First-principles data

normal spinel MgAl$_2$O$_4$, substitutional gold on the aluminum site; DD-RSH-CAM (remark: this charge state isn't settled); d$_{NN}$(Au–O) at q = -1 2.14 Å; Au dopant offset from the lattice site at q = -1 0.00 Å; d$_{NN}$(Au–O) at q = -2 2.11 Å; Au dopant offset from the lattice site at q = -2 0.68 Å; d$_{NN}$(Au–O) at q = -4 2.54 Å; Au dopant offset from the lattice site at q = -4 0.66 Å